First-principles data

| compound | symmetry | functional | remark | result | measured |
|---|---|---|---|---|---|
| OsTiP | Ima2, no. 46 | PBE | - | ρ 10.67 g cm⁻³; energy above the convex hull of competing phases 18 meV atom⁻¹; atomization energy per atom 6.56 eV per atom; DOS at EF 0.49 per eV per atom | - |
| Ce2SrBaO6 | Pmn2_1, no. 31 | HSE06 | - | calculated energy band gap 4.17 eV | - |
| Be2MoC2 | P-3m1, no. 164 | PBE | - | bulk modulus B 259 GPa | - |
| CsAg2F7 | Pmc21 | r2SCAN | the crystal is unstable | ΔE for F2 release 0.52 eV per molecule | - |
| Be2ZnTe3 | Imm2, no. 44 | r2SCAN+rVV10 | - | volume 24.2 Å^3/atom | - |
| ScCaAgTe3 | Cmcm, no. 63 | r2SCAN+rVV10 | - | ρ 5.79 g cm⁻³; energy above the convex hull of competing phases 61 meV atom⁻¹; atomization energy per atom 4.05 eV per atom | - |
| AgTl2BSe4 | Pc, no. 7 | PBEsol | - | calculated minimum direct energy gap 0.95 eV | - |
| VRb3Se4 | I-43m, no. 217 | r2SCAN+rVV10 | - | ρ 3.82 g cm⁻³; energy above the convex hull of competing phases 66 meV atom⁻¹; atomization energy per atom 3.48 eV per atom | - |
| InBa3Se4Br | I4/mcm, no. 140 | HSE06 | - | calculated minimum direct energy gap 3.30 eV | - |
| LiSr2MnN4 | P21 | r2SCAN | - | volume 14.1 Å^3/atom | - |
| Ta3TmO6 | R32, no. 155 | r2SCAN | - | ρ 10.76 g cm⁻³; energy above the convex hull of competing phases 51 meV atom⁻¹ | - |
| BeLiN | P4/nmm, no. 129 | r2SCAN | - | ρ 2.32 g cm⁻³; atomization energy per atom 4.36 eV per atom | - |
| LiCsS | P2_13, no. 198 | r2SCAN, static, by perturbation theory | - | powder d_eff in the static limit 3.38 pm/V; maximum co-polarised NLO coefficient d in the static limit 4.61 pm/V | - |
| MnFe3Si2 | P-3m1 | PBE | - | heat of formation -0.41 eV per atom | - |
| YNaK2F6 | Fm-3m, no. 225 | HSE06 | - | calculated energy band gap 8.58 eV | - |
| Mn2Rb3Cl7 | I4/mmm, no. 139 | r2SCAN+U | - | largest atomic magnetic moment 4.46 μB; magnetization 0.00 T; E(lowest non-FM order) − E(FM) -32 meV per magnetic atom | ordered moment = 4.3 μB (Sr3Ti2O7 type, for Mn, along c, precipitated from solution, neutron diffraction) |